First-principles data

Formula & Case & Functional & Remark & Result \\
\hline
amorphous SiO2 slab bearing 4.1 OH per square nanometer of surface & band of the Si-O stretch of OH bonded to Si (the higher in wavenumber of 2 such; one mode per cell) at the reacting site after the step O-H* + O-Hf(OH)3* → (O)2Hf(OH)2* + H2O (earlier: HfCl4 binds at O-H and loses Cl as HCl, then H2O replaces the grafted group's Cl with OH, releasing HCl (three times)), 1.5 nm² per periodic cell & GGA-PBEsol & not checked against measurements; one small patch, and a learned potential made the glass; the product may have lower forms; rough, from few k-points & infrared intensity (per cell, summed over both in-plane directions) 81 km/mol \\
H-covered Si(001)-2×1 & band of the bend of SiH bonded to two Si and Sn (the lower in wavenumber of 2 such; one mode per cell) at the reacting site before the step H* + H* → H2(g) (at neighbouring atoms of two dimers in one row (Si-H and Sn-H)), 2.4 nm² cell & GGA-PBEsol & not checked against measurements; rough, from few k-points & infrared intensity (per cell, summed over both in-plane directions) 150 km/mol \\
(0001) face of beta-Si3N4 carrying 6.0 NH2 sites and 6.0 NH sites per nm² & band of the antisymmetric B-H stretch of BH2 bonded to B and N (2 modes per cell) at the reacting site after the step N-H* + B2H6 → N-B2H5* + H2, 1.5 nm² per periodic cell & GGA-PBEsol & not checked against measurements; the product may have lower forms & infrared intensity (per cell, field normal to the surface) 5.1 km/mol \\
amorphous InGaZnO4 slab bearing 6.9 OH per square nanometer of surface & band of the Hf-O stretch of OH bonded to Hf and In (one mode per cell) at the reacting site before the step O-HfCl3* + H2O → O-HfCl2(OH)* + HCl (earlier: HfCl4 binds at O-H and loses Cl as HCl), 1.2 nm² per periodic cell & GGA-PBEsol & not checked against measurements; one small patch, and a learned potential made the glass; other bonds also changed, which the equation doesn't show & infrared intensity (per cell, field normal to the surface) 6.7 km/mol \\